Calculated properties

CsNaB2Cl8 in P-3 was studied in r2SCAN+rVV10, where its principal component of the electric field gradient at the cesium site equals 3.52 ×10²¹ V/m², its η_Q(Cs) equals 0.00, its Cs quadrupolar coupling magnitude equals 0.292 MHz, its position of the highest-frequency peak in the cesium NQR spectrum equals 0.063 MHz, its principal component of the electric field gradient at the sodium site equals -0.041 ×10²¹ V/m² and its η_Q(Na) equals 0.00.